Simulation summary

Compound  System  Functional  Remark  Result
clean C54-TiSi2(001) surface  reaction C6H6N* + H2 → aniline + H* at a full inhibitor layer of aniline (bound by aniline → C6H6N* + H*; 4.5 per nm²), A = 1.57 nm² per cell  r2SCAN+rVV10  the slab has a lower form  dTS(H–N) of the bond formed in the reaction 1.54 Å; H-H distance at the transition state, for a bond that the reaction breaks 0.88 Å; N–Ti separation at the saddle point for the bond that breaks 2.07 Å; lower bound for the imaginary normal-mode frequency of the first-order saddle point 758 cm^-1; zero-point energy of the transition state less that of the separated reactants 0.10 eV
amorphous InGaZnO4 with 6.9 OH per nm²  reaction O-H* + HfCp(NMe2)3 → O-Hf(C5H5)(NMe2)2* + HNMe2 (HfCp(NMe2)3 = (cyclopentadienyl)tris(dimethylamido)hafnium), 1.16 nm² cell  r2SCAN+rVV10  one patch of a glass that a learned potential made; the slab has a lower form  dTS(H–N) of the bond formed in the reaction 1.57 Å; dTS(Hf–O) of the bond formed in the reaction 2.22 Å; O–H separation at the saddle point for the bond that breaks 1.04 Å; lower bound for the imaginary normal-mode frequency of the first-order saddle point 34 cm^-1
W native oxide, modeled as a-WO3 with 4.1 OH/nm²  reaction O-H* + Mo(NMe2)4 → O-Mo(NMe2)3* + HNMe2 (Mo(NMe2)4 = tetrakis(dimethylamido)molybdenum), A = 1.46 nm² per cell  r2SCAN+rVV10  one patch of a glass that a learned potential made  dTS(H–N) of the bond formed in the reaction 1.51 Å; dTS(Mo–O) of the bond formed in the reaction 2.12 Å; O–H separation at the saddle point for the bond that breaks 1.06 Å; Mo–N separation at the saddle point for the bond that breaks 2.05 Å; lower bound for the imaginary normal-mode frequency of the first-order saddle point 164 cm^-1; zero-point energy of the transition state less that of the separated reactants 0.05 eV
disordered RuO2 layer on Ru(0001), with 3.8 OH per nm² (a model of ruthenium's native oxide), carrying the product of O-H* + Mo(NMe2)4 → O-Mo(NMe2)3* + HNMe2  reaction Mo(NMe2)3* + H2 → MoH(NMe2)2* + HNMe2, A = 1.57 nm² per cell  r2SCAN+rVV10  one patch of a glass that a learned potential made; the precursor's own reaction is doubtful  dTS(H–N) of the bond formed in the reaction 1.40 Å; dTS(Mo–H) of the bond formed in the reaction 1.94 Å; H-H distance at the transition state, for a bond that the reaction breaks 0.93 Å; Mo–N separation at the saddle point for the bond that breaks 2.11 Å; lower bound for the imaginary normal-mode frequency of the first-order saddle point 1072 cm^-1; zero-point energy of the transition state less that of the separated reactants 0.11 eV
aminated monoclinic HfO2(001), with 3.8 bridging NH2 and 3.8 bridging OH per nm²  reaction O-H* + Hf(NMe2)4 → O-Hf(NMe2)3* + HNMe2 (Hf(NMe2)4 = tetrakis(dimethylamido)hafnium), 1.06 nm² cell  r2SCAN+rVV10  crowded by its periodic images; the slab has a lower form  dTS(H–N) of the bond formed in the reaction 1.36 Å; dTS(Hf–O) of the bond formed in the reaction 2.13 Å; O–H separation at the saddle point for the bond that breaks 1.17 Å; Hf–N separation at the saddle point for the bond that breaks 2.19 Å; lower bound for the imaginary normal-mode frequency of the first-order saddle point 630 cm^-1; zero-point energy of the transition state less that of the separated reactants 0.04 eV
clean c-TaN(100), distorted  reaction Hacac → acac* + H* (by O-H scission, with the H going to the surface's N; Hacac = acetylacetone (enol)), A = 1.54 nm² per cell  r2SCAN+rVV10  a structure isn't fully relaxed; its electronic state is in doubt; the ideal slab's distortion is peculiar to this cell  dTS(H–N) of the bond formed in the reaction 1.41 Å; O–H separation at the saddle point for the bond that breaks 1.25 Å; lower bound for the imaginary normal-mode frequency of the first-order saddle point 1695 cm^-1; zero-point energy of the transition state less that of the separated reactants -0.13 eV
bare TiN(100) surface  reaction SiMe2(C2H4CF3)(NMe2) → C7H15F3NSi* + H* (by C-H scission, with the H going to the surface's N; SiMe2(C2H4CF3)(NMe2) = (dimethylamino)dimethyl(3,3,3-trifluoropropyl)silane), A = 1.16 nm² per cell  r2SCAN+rVV10  crowded by its periodic images  dTS(H–N) of the bond formed in the reaction 1.18 Å; C–H separation at the saddle point for the bond that breaks 1.55 Å; lower bound for the imaginary normal-mode frequency of the first-order saddle point 590 cm^-1
methylated amorphous SiO2 (a model of SiOCH), with 2.8 Si-CH3 and 1.4 OH per nm², carrying the product of O-H* + Mo(NMe2)4 → O-Mo(NMe2)3* + HNMe2  reaction Mo(NMe2)3* + H2 → MoH(NMe2)2* + HNMe2, 1.45 nm² cell  r2SCAN+rVV10  one patch of a glass that a learned potential made; the reference surface isn't in its lowest form; the reference surface relaxed to a lower form; the slab may have a lower form  dTS(H–N) of the bond formed in the reaction 1.37 Å; dTS(Mo–H) of the bond formed in the reaction 1.88 Å; H-H distance at the transition state, for a bond that the reaction breaks 0.98 Å; Mo–N separation at the saddle point for the bond that breaks 2.07 Å; lower bound for the imaginary normal-mode frequency of the first-order saddle point 1098 cm^-1; zero-point energy of the transition state less that of the separated reactants 0.14 eV
4H-SiC(0001) surface with one OH group bonded to each topmost Si  reaction O-H* + Hf(NEtMe)4 → O-Hf(NEtMe)3* + HNEtMe (Hf(NEtMe)4 = tetrakis(ethylmethylamido)hafnium), A = 1.80 nm² per cell  r2SCAN+rVV10  on the hexagonally stacked one of this polytype's two terraces  dTS(H–N) of the bond formed in the reaction 1.36 Å; dTS(Hf–O) of the bond formed in the reaction 3.49 Å; O–H separation at the saddle point for the bond that breaks 1.17 Å; Hf–N separation at the saddle point for the bond that breaks 2.15 Å; lower bound for the imaginary normal-mode frequency of the first-order saddle point 677 cm^-1; zero-point energy of the transition state less that of the separated reactants -0.02 eV
bare tetragonal W2N(001), of the β-Mo2N type  reaction Ru(EtCp)2 → C14H17Ru* + H* (by C-H scission, with the H going to the surface's N; Ru(EtCp)2 = bis(ethylcyclopentadienyl)ruthenium), 1.46 nm² cell  r2SCAN+rVV10  crowded by its periodic images; the slab has a lower form  dTS(H–N) of the bond formed in the reaction 1.16 Å; C–H separation at the saddle point for the bond that breaks 1.66 Å; lower bound for the imaginary normal-mode frequency of the first-order saddle point 664 cm^-1